Task: estimate the DFT (r2SCAN) result for FeGeSi in No. 129.
Answer: rigidity modulus 110 GPa and modulus of elasticity 260 GPa

Q: What does r²SCAN+rVV10 give for Fe$_{2}$Ga$_{2}$Te$_{5}$ in No. 2?
A: The E$_{form}$ is -0.20 eV per atom.

Q: What does G0W0 with the Bethe-Salpeter equation (from r²SCAN) give for BaPdO$_{2}$ in No. 63?
A: The lowest direct excitonic transition energy from G₀W₀ and the Bethe–Salpeter equation is 1.92 eV and the binding energy E$_{b}$ of the lowest singlet exciton (G₀W₀ bands) is 0.58 eV.

Task: estimate the DFT (r2SCAN) result for Ta2Mn3Fe in Cmcm.
Answer: V/N 13.6 Å³/atom

Task: estimate the DFT (r2SCAN) result for CoGe$_{2}$S$_{4}$ in No. 5.
Answer: magnetic moment 0.00 μB/atom

Q: What does r²SCAN+rVV10 give for NbTeF2 in C2/m (remark: the magnetic order is undecided)?
A: The magnetic moment is 0.04 μB/atom.

Q: What does DFT (r2SCAN) give for Mn$_{2}$Ni$_{3}$Ga in No. 12?
A: The magnetic moment is 1.58 μB/atom.

Task: estimate the DFT (r2SCAN) result for rhombohedral Sr2CrRuO6 in #148.
Answer: maximum on-site magnetic moment 2.16 μB, μ_0M_s 0.00 T and energetic preference for ferromagnetism over the lowest-lying alternative ordering -282 meV per magnetic atom